Computed values

indium niobium fluoride (InNb2F11) [No. 72]
functional: r2SCAN
main component Vzz of the EFG tensor at In: 1.74 ×10²¹ V/m²
EFG asymmetry (In): 0.55
unsigned quadrupole coupling constant (QCC) of In: 32.5 MHz
highest NQR transition frequency for In: 5.28 MHz
main component Vzz of the EFG tensor at Nb: 17.5 ×10²¹ V/m²
EFG asymmetry (Nb): 0.72

ThCr2Si2-type SrCo2P2 [I4/mmm]
functional: r2SCAN
main component Vzz of the EFG tensor at Sr: -2.87 ×10²¹ V/m²
EFG asymmetry (Sr): 0.00
unsigned quadrupole coupling constant (QCC) of Sr: 21.2 MHz
highest NQR transition frequency for Sr: 3.53 MHz
main component Vzz of the EFG tensor at Co: -1.50 ×10²¹ V/m²
EFG asymmetry (Co): 0.00

Ti-Ta-Ni-Pd compound TiTaNiPd [No. 99]
functional: r2SCAN
main component Vzz of the EFG tensor at Pd: -7.46 ×10²¹ V/m²
EFG asymmetry (Pd): 0.00
unsigned quadrupole coupling constant (QCC) of Pd: 119 MHz
highest NQR transition frequency for Pd: 35.7 MHz

magnesium vanadium germanide (MgV6Ge6) [No. 191]
functional: r2SCAN
main component Vzz of the EFG tensor at Mg: -1.27 ×10²¹ V/m²
EFG asymmetry (Mg): 0.00
unsigned quadrupole coupling constant (QCC) of Mg: 6.12 MHz
highest NQR transition frequency for Mg: 1.84 MHz
main component Vzz of the EFG tensor at V: -6.49 ×10²¹ V/m²
EFG asymmetry (V): 0.95

K4NaCuO2S [No. 123]
functional: r2SCAN+rVV10
main component Vzz of the EFG tensor at O: 6.53 ×10²¹ V/m²
EFG asymmetry (O): 0.00
unsigned quadrupole coupling constant (QCC) of O: 4.04 MHz
highest NQR transition frequency for O: 1.21 MHz
main component Vzz of the EFG tensor at S: -1.31 ×10²¹ V/m²
EFG asymmetry (S): 0.00

BaV2SbO8 [No. 147]
functional: r2SCAN+U
main component Vzz of the EFG tensor at Ba: -7.28 ×10²¹ V/m²
EFG asymmetry (Ba): 0.00
unsigned quadrupole coupling constant (QCC) of Ba: 41.6 MHz
highest NQR transition frequency for Ba: 20.8 MHz
main component Vzz of the EFG tensor at V: 1.29 ×10²¹ V/m²
EFG asymmetry (V): 0.00

lithium palladium gold oxide (LiPdAu2O4) [No. 12]
functional: r2SCAN
main component Vzz of the EFG tensor at Li: 0.06 ×10²¹ V/m²
EFG asymmetry (Li): 0.02
unsigned quadrupole coupling constant (QCC) of Li: 0.058 MHz
highest NQR transition frequency for Li: 0.029 MHz

defect stannite ZnIn2Se4 [I-42m]
functional: r2SCAN+rVV10
main component Vzz of the EFG tensor at Zn: 0.69 ×10²¹ V/m²
EFG asymmetry (Zn): 0.00
unsigned quadrupole coupling constant (QCC) of Zn: 2.05 MHz
highest NQR transition frequency for Zn: 0.615 MHz
main component Vzz of the EFG tensor at In: -1.16 ×10²¹ V/m²
EFG asymmetry (In): 0.00

Sc-Fe-Ni-Ga compound Sc2FeNiGa4 [No. 38]
functional: r2SCAN
main component Vzz of the EFG tensor at Fe: 4.03 ×10²¹ V/m²
EFG asymmetry (Fe): 0.12
main component Vzz of the EFG tensor at Ni: 3.44 ×10²¹ V/m²
EFG asymmetry (Ni): 0.37
unsigned quadrupole coupling constant (QCC) of Ni: 13.5 MHz
highest NQR transition frequency for Ni: 6.88 MHz

Ca2Au4Ga3Sb [P-4m2]
functional: r2SCAN
main component Vzz of the EFG tensor at Ca: 0.80 ×10²¹ V/m²
EFG asymmetry (Ca): 0.65
unsigned quadrupole coupling constant (QCC) of Ca: 0.792 MHz
highest NQR transition frequency for Ca: 0.162 MHz
main component Vzz of the EFG tensor at Sb: -8.02 ×10²¹ V/m²
EFG asymmetry (Sb): 0.00

La-Mg-Ag-Sn compound La2MgAg3Sn4 [No. 115]
functional: r2SCAN
main component Vzz of the EFG tensor at La: 6.09 ×10²¹ V/m²
EFG asymmetry (La): 0.15
unsigned quadrupole coupling constant (QCC) of La: 30.3 MHz
highest NQR transition frequency for La: 6.48 MHz
main component Vzz of the EFG tensor at Mg: -0.76 ×10²¹ V/m²
EFG asymmetry (Mg): 0.00

rubidium lanthanum protactinium selenide (Rb2LaPaSe4) [No. 10]
functional: r2SCAN+rVV10
main component Vzz of the EFG tensor at La: 4.14 ×10²¹ V/m²
EFG asymmetry (La): 0.31
unsigned quadrupole coupling constant (QCC) of La: 20.6 MHz
highest NQR transition frequency for La: 4.37 MHz

lithium indium fluoride (Li4InF7) [No. 216]
functional: r2SCAN
main component Vzz of the EFG tensor at Li: 0.032 ×10²¹ V/m²
EFG asymmetry (Li): 0.00
unsigned quadrupole coupling constant (QCC) of Li: 0.031 MHz
highest NQR transition frequency for Li: 0.016 MHz
main component Vzz of the EFG tensor at In: 0.00 ×10²¹ V/m²

SrAl [R-3m]
functional: r2SCAN+rVV10
main component Vzz of the EFG tensor at Sr: -0.18 ×10²¹ V/m²
EFG asymmetry (Sr): 0.00
unsigned quadrupole coupling constant (QCC) of Sr: 1.32 MHz
highest NQR transition frequency for Sr: 0.219 MHz
main component Vzz of the EFG tensor at Al: 1.65 ×10²¹ V/m²
EFG asymmetry (Al): 0.00

Sc-Ga compound ScGa6 [No. 125]
functional: r2SCAN
main component Vzz of the EFG tensor at Sc: -1.79 ×10²¹ V/m²
EFG asymmetry (Sc): 0.00
unsigned quadrupole coupling constant (QCC) of Sc: 9.50 MHz
highest NQR transition frequency for Sc: 2.04 MHz

barium gold phosphide (BaAuP) [No. 63]
functional: r2SCAN+rVV10
main component Vzz of the EFG tensor at Ba: -13.4 ×10²¹ V/m²
EFG asymmetry (Ba): 0.64
unsigned quadrupole coupling constant (QCC) of Ba: 76.7 MHz
highest NQR transition frequency for Ba: 40.9 MHz
main component Vzz of the EFG tensor at P: -5.33 ×10²¹ V/m²
EFG asymmetry (P): 0.11

Sc-Ga-Al compound Sc6GaAl [No. 123]
functional: r2SCAN
main component Vzz of the EFG tensor at Ga: 0.23 ×10²¹ V/m²
EFG asymmetry (Ga): 0.00
unsigned quadrupole coupling constant (QCC) of Ga: 0.959 MHz
highest NQR transition frequency for Ga: 0.480 MHz
main component Vzz of the EFG tensor at Al: -0.09 ×10²¹ V/m²
EFG asymmetry (Al): 0.00

C6H6NO6P [No. 4]
functional: r2SCAN+rVV10
main component Vzz of the EFG tensor at P: 2.66 ×10²¹ V/m²
EFG asymmetry (P): 0.51
main component Vzz of the EFG tensor at N: -2.45 ×10²¹ V/m²
EFG asymmetry (N): 0.09
unsigned quadrupole coupling constant (QCC) of N: 1.21 MHz
highest NQR transition frequency for N: 0.937 MHz

Ta-W-Mo compound Ta2WMo [No. 123]
functional: r2SCAN
main component Vzz of the EFG tensor at Ta: 0.09 ×10²¹ V/m²
EFG asymmetry (Ta): 0.00
unsigned quadrupole coupling constant (QCC) of Ta: 7.03 MHz
highest NQR transition frequency for Ta: 1.51 MHz
main component Vzz of the EFG tensor at Mo: -0.24 ×10²¹ V/m²
EFG asymmetry (Mo): 0.00

La2Ag3Zn2 [Cmcm]
functional: r2SCAN
main component Vzz of the EFG tensor at Zn: -3.14 ×10²¹ V/m²
EFG asymmetry (Zn): 0.59
unsigned quadrupole coupling constant (QCC) of Zn: 9.25 MHz
highest NQR transition frequency for Zn: 2.62 MHz

RbInMo2O8 [P-3m1]
functional: r2SCAN
main component Vzz of the EFG tensor at Rb: -4.52 ×10²¹ V/m²
EFG asymmetry (Rb): 0.00
unsigned quadrupole coupling constant (QCC) of Rb: 14.6 MHz
highest NQR transition frequency for Rb: 7.30 MHz
main component Vzz of the EFG tensor at In: -2.13 ×10²¹ V/m²
EFG asymmetry (In): 0.00

Sc-Ru-Ga compound Sc2Ru3Ga5 [No. 15]
functional: r2SCAN
main component Vzz of the EFG tensor at Sc: 3.26 ×10²¹ V/m²
EFG asymmetry (Sc): 0.64
unsigned quadrupole coupling constant (QCC) of Sc: 17.4 MHz
highest NQR transition frequency for Sc: 3.56 MHz

NiSbTe [No. 14]
functional: r2SCAN
main component Vzz of the EFG tensor at Ni: 1.93 ×10²¹ V/m²
EFG asymmetry (Ni): 0.09
unsigned quadrupole coupling constant (QCC) of Ni: 7.55 MHz
highest NQR transition frequency for Ni: 3.78 MHz
main component Vzz of the EFG tensor at Sb: 25.0 ×10²¹ V/m²
EFG asymmetry (Sb): 0.21

C18H11ClN2S [No. 2]
functional: r2SCAN+rVV10
main component Vzz of the EFG tensor at S: -22.3 ×10²¹ V/m²
EFG asymmetry (S): 0.85
unsigned quadrupole coupling constant (QCC) of S: 37.4 MHz
highest NQR transition frequency for S: 20.8 MHz
main component Vzz of the EFG tensor at Cl: 34.1 ×10²¹ V/m²
EFG asymmetry (Cl): 0.14

Sc3P2Se [No. 139]
functional: r2SCAN
main component Vzz of the EFG tensor at P: -0.52 ×10²¹ V/m²
EFG asymmetry (P): 0.00

Ni-Cu compound NiCu3 [No. 139]
functional: r2SCAN
main component Vzz of the EFG tensor at Ni: -0.33 ×10²¹ V/m²
EFG asymmetry (Ni): 0.00
unsigned quadrupole coupling constant (QCC) of Ni: 1.31 MHz
highest NQR transition frequency for Ni: 0.653 MHz

lanthanum palladium platinum silicide (La2Pd3PtSi4) [No. 115]
functional: r2SCAN
main component Vzz of the EFG tensor at La: 2.72 ×10²¹ V/m²
EFG asymmetry (La): 0.51
unsigned quadrupole coupling constant (QCC) of La: 13.5 MHz
highest NQR transition frequency for La: 2.82 MHz

Ba5Au2Sn [I4/mcm]
functional: r2SCAN
main component Vzz of the EFG tensor at Sn: -1.27 ×10²¹ V/m²
EFG asymmetry (Sn): 0.00

BaTiSi3O9 [No. 188]
functional: r2SCAN
main component Vzz of the EFG tensor at Ba: 15.0 ×10²¹ V/m²
EFG asymmetry (Ba): 0.00
unsigned quadrupole coupling constant (QCC) of Ba: 85.6 MHz
highest NQR transition frequency for Ba: 42.8 MHz
main component Vzz of the EFG tensor at Ti: -0.43 ×10²¹ V/m²
EFG asymmetry (Ti): 0.00

Y2ScN3 [Immm]
functional: r2SCAN
main component Vzz of the EFG tensor at Y: -1.43 ×10²¹ V/m²
EFG asymmetry (Y): 0.93
main component Vzz of the EFG tensor at Sc: 2.05 ×10²¹ V/m²
EFG asymmetry (Sc): 0.40
unsigned quadrupole coupling constant (QCC) of Sc: 10.9 MHz
highest NQR transition frequency for Sc: 2.30 MHz

TmAgS2 [I41md]
functional: r2SCAN
main component Vzz of the EFG tensor at Ag: 5.24 ×10²¹ V/m²
EFG asymmetry (Ag): 0.49

Sm2Co(SO4)2(TeO3)2 [No. 2]
functional: r2SCAN+U
main component Vzz of the EFG tensor at S: 2.05 ×10²¹ V/m²
EFG asymmetry (S): 0.59
unsigned quadrupole coupling constant (QCC) of S: 3.44 MHz
highest NQR transition frequency for S: 1.82 MHz